Calculated properties

r²SCAN+U run on Nb₃O₂₄P₆W [R3] finished: Curie transition temperature = 3.0 K, mean-field ordering temperature = 3.8 K, Weiss temperature = 3.8 K, bandwidth of the spin-wave dispersion = 0.91 meV
r²SCAN run on Hf6PdSe2 [P-62m] finished: reflectance at 450 nm = 50 %, reflectance at 550 nm = 57 %, reflectance at 633 nm = 58 %, reflectance at 650 nm = 59 %
r²SCAN+rVV10 run on BrCuHgS [Pmma] finished: splitting of the top two valence bands = 0.00 eV
r²SCAN+U+rVV10 run on FeO₈P₂Sb [P2₁/m] finished: largest on-site spin moment (sphere-integrated) = 3.93 μB
HSE run on Br₆Pu₂Tl [P-31m] finished: calculated electronic band gap = 0.65 eV
r²SCAN run on C₅H₅CoN₂S₂ [P2₁/c] finished: r2SCAN-calculated gap in the absence of spin-orbit effects = 1.74 eV
r²SCAN run on Cu₃FePd₄ [P4/mmm] finished: avg. Bader charge (Fe) = 0.82 e, avg. Bader charge (Pd) = -0.36 e, avg. Bader charge (Cu) = 0.21 e
r²SCAN run on Ag₄La₅Ni [P4/mmm] finished: width of the hyperbolic region = 0.00 eV, average imaginary part of the interband relative permittivity (800–2500 nm) = 22